{"compound": "tetragonal GdNpO4", "space_group": "P4/mmm, no. 123", "method": "r2SCAN shifted to the HSE06 gap", "ordinary-ray index of refraction at a wavelength of 589 nm": 2.94, "refractive index n_c at 589 nm": 2.33}
{"compound": "hexagonal ScHBrCl", "space_group": "P63mc, no. 186", "method": "r2SCAN+rVV10 shifted to the HSE06 gap", "ordinary-ray index of refraction at a wavelength of 589 nm": 2.33, "refractive index n_c at 589 nm": 2.16}
{"compound": "Ce2ZrS5", "space_group": "Pnma", "method": "r2SCAN shifted to the HSE06 gap", "n_a(589 nm)": 2.92, "index of refraction for b-polarized light (589 nm)": 3.00, "refractive index n_c at 589 nm": 2.93}
{"compound": "triclinic C11H13N5O5", "space_group": "P1, no. 1", "method": "r2SCAN+rVV10 shifted to the HSE06 gap", "index of refraction at 589 nm along a principal axis tilted 50° from a": 1.54, "principal index of refraction at λ = 589 nm with vibration direction 15° from c": 1.90, "index of refraction at 42° to the b-axis for a wavelength of 589 nm": 1.96}
{"compound": "C12H20N2O6", "space_group": "P-1", "method": "r2SCAN+rVV10 shifted to the HSE06 gap", "index of refraction at 589 nm along a principal axis tilted 54° from a": 1.51, "index of refraction at 589 nm along a principal axis tilted 43° from a": 1.65, "principal index of refraction at λ = 589 nm with vibration direction 35° from c": 1.70}
{"compound": "monoclinic BaLuF5", "space_group": "C2/c, no. 15", "method": "r2SCAN shifted to the HSE06 gap", "index of refraction at 589 nm along a principal axis tilted 36° from a": 1.55, "principal index of refraction at λ = 589 nm with vibration direction 39° from c": 1.56, "index of refraction for b-polarized light (589 nm)": 1.57}
{"compound": "hexagonal CsKAuH3", "space_group": "P63/mmc, no. 194", "method": "r2SCAN shifted to the HSE06 gap", "ordinary-ray index of refraction at a wavelength of 589 nm": 2.01, "refractive index n_c at 589 nm": 1.87}
{"compound": "monoclinic C12H13ClO", "space_group": "Cc, no. 9", "method": "r2SCAN+rVV10 shifted to the HSE06 gap", "index of refraction for b-polarized light (589 nm)": 1.66, "index of refraction at 589 nm along a principal axis tilted 27° from a": 1.72, "principal index of refraction at λ = 589 nm with vibration direction 56° from c": 2.07}
{"compound": "monoclinic tin(II) metaphosphate", "space_group": "Cc, no. 9", "method": "r2SCAN shifted to the HSE06 gap", "principal index of refraction at λ = 589 nm with vibration direction 5° from c": 1.62, "n(589 nm) nearly ⊥ bc": 1.67, "index of refraction for b-polarized light (589 nm)": 1.68}
{"compound": "tetragonal Ba2Sr2As2O", "space_group": "I4/mmm, no. 139", "method": "r2SCAN+rVV10 shifted to the HSE06 gap", "ordinary-ray index of refraction at a wavelength of 589 nm": 2.96, "refractive index n_c at 589 nm": 2.95}
{"compound": "triclinic C10H7ClN4O7", "space_group": "P-1, no. 2", "method": "r2SCAN+rVV10 shifted to the HSE06 gap", "principal index of refraction at λ = 589 nm with vibration direction 44° from c": 1.63, "index of refraction at 15° to the b-axis for a wavelength of 589 nm": 1.91, "index of refraction at 589 nm along a principal axis tilted 35° from a": 2.04}
{"compound": "monoclinic Cd2(SO4)(OH)2", "space_group": "C2/c, no. 15", "method": "r2SCAN shifted to the HSE06 gap", "n_a(589 nm)": 1.68, "refractive index along c* at a wavelength of 589 nm": 1.70, "index of refraction for b-polarized light (589 nm)": 1.71}
{"compound": "monoclinic C8H9NO6", "space_group": "Pc, no. 7", "method": "r2SCAN+rVV10 shifted to the HSE06 gap", "index of refraction at 589 nm along a principal axis tilted 47° from a": 1.59, "index of refraction for b-polarized light (589 nm)": 1.73, "principal index of refraction at λ = 589 nm with vibration direction 41° from c": 1.81}
{"compound": "rhombohedral Ca3BN2I3", "space_group": "R32, no. 155", "method": "r2SCAN+rVV10 shifted to the HSE06 gap", "ordinary-ray index of refraction at a wavelength of 589 nm": 1.97, "refractive index n_c at 589 nm": 2.05}
{"compound": "orthorhombic Cs2Pd3Po4", "space_group": "Fmmm, no. 69", "method": "r2SCAN shifted to the HSE06 gap with spin–orbit coupling", "n_a(589 nm)": 2.94, "index of refraction for b-polarized light (589 nm)": 2.30, "refractive index n_c at 589 nm": 2.62}
{"compound": "BiCoSnO5", "space_group": "C2/c", "method": "r2SCAN+U shifted to the HSE06 gap", "principal index of refraction at λ = 589 nm with vibration direction 30° from c": 2.25, "index of refraction at 589 nm along a principal axis tilted 54° from a": 2.35, "index of refraction for b-polarized light (589 nm)": 2.43}
{"compound": "tetragonal Cs2InV2F7", "space_group": "I4/mmm, no. 139", "method": "r2SCAN+U shifted to the HSE06 gap", "ordinary-ray index of refraction at a wavelength of 589 nm": 1.73, "refractive index n_c at 589 nm": 1.72}
{"compound": "CsScGeBr6", "space_group": "P312", "method": "r2SCAN+rVV10 shifted to the HSE06 gap", "ordinary-ray index of refraction at a wavelength of 589 nm": 2.02, "refractive index n_c at 589 nm": 1.92}
{"compound": "trigonal ytterbium(II) iodide", "space_group": "P-3m1, no. 164", "method": "r2SCAN shifted to the HSE06 gap with spin–orbit coupling", "ordinary-ray index of refraction at a wavelength of 589 nm": 2.26, "refractive index n_c at 589 nm": 1.96}
{"compound": "monoclinic BiCuMgS3", "space_group": "P21/m, no. 11", "method": "r2SCAN shifted to the HSE06 gap", "n(589 nm) nearly ⊥ bc": 3.24, "index of refraction for b-polarized light (589 nm)": 3.49, "principal index of refraction at λ = 589 nm with vibration direction 5° from c": 4.18}
{"compound": "hexagonal RaCdOSe", "space_group": "P63mc, no. 186", "method": "r2SCAN+rVV10 shifted to the HSE06 gap", "ordinary-ray index of refraction at a wavelength of 589 nm": 2.46, "refractive index n_c at 589 nm": 2.22}
{"compound": "Tl2PaNp2Se6", "space_group": "C2/m", "method": "r2SCAN+rVV10 shifted to the HSE06 gap", "refractive index along c* at a wavelength of 589 nm": 2.57, "n_a(589 nm)": 3.32, "index of refraction for b-polarized light (589 nm)": 3.36}
{"compound": "trigonal AgBiCr2O8", "space_group": "P-3m1, no. 164", "method": "r2SCAN shifted to the HSE06 gap", "ordinary-ray index of refraction at a wavelength of 589 nm": 2.40, "refractive index n_c at 589 nm": 2.30}
{"compound": "orthorhombic aluminum monoxycarbide", "space_group": "Pna21, no. 33", "method": "r2SCAN shifted to the HSE06 gap", "n_a(589 nm)": 2.22, "index of refraction for b-polarized light (589 nm)": 2.22, "refractive index n_c at 589 nm": 2.27, "experiment": "Al2CO (hexagonal, P63mc): refractive index 2.11 (at 589 nm, in the basal plane), refractive index 2.16 (at 589 nm, along c)"}
{"compound": "triclinic C9H6N2O2S", "space_group": "P-1, no. 2", "method": "r2SCAN+rVV10 shifted to the HSE06 gap", "index of refraction at 589 nm along a principal axis tilted 47° from a": 1.53, "principal index of refraction at λ = 589 nm with vibration direction 42° from c": 2.02, "refractive index at 589 nm in another direction 47° from the a axis": 2.59}
{"compound": "orthorhombic CuSbOSe", "space_group": "Aem2, no. 39", "method": "r2SCAN shifted to the HSE06 gap", "n_a(589 nm)": 3.75, "index of refraction for b-polarized light (589 nm)": 3.52, "refractive index n_c at 589 nm": 3.91}
{"compound": "triclinic NaCo2(SO3)2(OH)·H2O", "space_group": "P-1, no. 2", "method": "r2SCAN+U+rVV10 shifted to the HSE06 gap", "index of refraction at 46° to the b-axis for a wavelength of 589 nm": 1.66, "principal index of refraction at λ = 589 nm with vibration direction 39° from c": 1.75, "index of refraction at 589 nm along a principal axis tilted 14° from a": 1.77}
{"compound": "W2MoSe4S2", "space_group": "P3m1", "method": "r2SCAN shifted to the HSE06 gap with spin–orbit coupling", "ordinary-ray index of refraction at a wavelength of 589 nm": 4.63, "refractive index n_c at 589 nm": 3.17}
{"compound": "orthorhombic Ca5Al2Si2N8", "space_group": "Pbcn, no. 60", "method": "r2SCAN shifted to the HSE06 gap", "n_a(589 nm)": 2.17, "index of refraction for b-polarized light (589 nm)": 2.21, "refractive index n_c at 589 nm": 2.17}
{"compound": "monoclinic CoFe2Br8", "space_group": "C2/m, no. 12", "method": "r2SCAN+U+rVV10 shifted to the HSE06 gap", "index of refraction for b-polarized light (589 nm)": 2.04, "principal index of refraction at λ = 589 nm with vibration direction 15° from c": 2.24, "index of refraction at 589 nm along a principal axis tilted 17° from a": 2.31}
{"compound": "tetragonal Cu2TeI4", "space_group": "I4/m, no. 87", "method": "r2SCAN+rVV10 shifted to the HSE06 gap", "ordinary-ray index of refraction at a wavelength of 589 nm": 3.92, "refractive index n_c at 589 nm": 2.62}
{"compound": "K2NaVOF5", "space_group": "I4mm", "method": "r2SCAN+U shifted to the HSE06 gap", "ordinary-ray index of refraction at a wavelength of 589 nm": 1.48, "refractive index n_c at 589 nm": 1.65}